Calculated properties

Sc5C in R-3m, (11-20) surface, 9.8 Å film by PBEsol -> DOS within ~0.2 eV of EF 1.361 states/eV per atom
trigonal NbWAlC in P3̄m1, Ge_Al defect, substitution level 1/8 by r²SCAN+SOC -> DOS within ~0.4 eV of EF 0.433 states/eV per atom
hexagonal LaPtPdIn in P6₃mc, (101̄0) surface, 8.0 Å slab by optB86b-vdW -> DOS within ~0.2 eV of EF 0.569 states/eV per atom
tetragonal V₄SiSb₂ in I4/mcm, (101) surface, 6.3 Å slab by HSE06 (remark: doubtful: it includes the strain energy of another functional's geometry) -> γ_surf 1.62 J/m^2
Lu2SnCl2 in P-3m1, sheet, 2 layers by GAM -> theoretical band gap 0.00 eV
monoclinic ordered Sn₀.₄Ge₀.₆S₀.₂Te₀.₅Se₀.₃ in Pm by HSE06 (remark: doubtful: it includes the strain energy of another functional's geometry) -> energy of mixing ΔE_mix (reference states: Sn₂Ge₃SSe₄ and Sn₂Ge₃STe₄, both in space group R3m) 9.088 meV per atom
cubic NbW₃ in Fm3̄m, neutral Nb_W defect (next to 4 Nb and 4 W), 32-atom supercell by PBEsol -> DOS within ~0.4 eV of EF 0.434 states/eV per atom
Au5Ag in Cmmm, (100) surface, 12.4 Å film by r2SCAN -> DOS within ~0.2 eV of EF 0.258 states/eV per atom
monoclinic PtGeSb in P2₁/c, (001) surface, 11.7 Å slab by LDA -> work function 4.75 eV
Cs2MnSe2 in Ibam, neutral Mn vacancy, 30-atom cell, from the pure elements by HSE06 (remark: not the ground state; doubtful: it includes the strain energy of another functional's geometry) -> formation enthalpy 3.84 eV
monoclinic KTlS in P2₁/m, (100) surface, 11.1 Å slab by HSE06 -> ionization potential (IP) 3.77 eV
monoclinic Hg₇Se₂Te₅ in Cm, neutral V_Hg defect (site 7 of 7), 42-site supercell, all Δμ = 0 relative to the elemental phases by AM05 (remark: doubtful: it includes the strain energy of another functional's geometry) -> formation enthalpy 1.72 eV
rhombohedral Mg₂PbMnO₆ in R3, Sb_Mg defect (site 1 of 2), substitution level 1/8 by AM05 (remark: doubtful: the moment doesn't fit the electron count, so bands are partly filled on this k-mesh) -> total magnetization of the cell 11.11 μB, maximum local spin moment 2.554 μB
rhombohedral Sb₂S₂Te in R3m, 2D sheet, 1L by rVV10 -> ΔHf -0.20 eV/atom
monoclinic SrH₄O₂I₂ in C2/m, neutral V_H defect, 27-atom supercell by HSE06 -> theoretical largest eigenvalue gap in the neighborhood of the Fermi level 2.556 eV, theoretical electronic gap between occupied and empty levels 2.303 eV, total magnetization of the cell 1 μB, maximum local spin moment 0.292 μB
trigonal ordered Hf₀.₂₅Ti₀.₇₅As₀.₅P₀.₅ in P3m1, (112̄0) surface, 7.1 Å slab by optB88-vdW (remark: doubtful: it includes the strain energy of another functional's geometry) -> γ_surf 1.81 J/m^2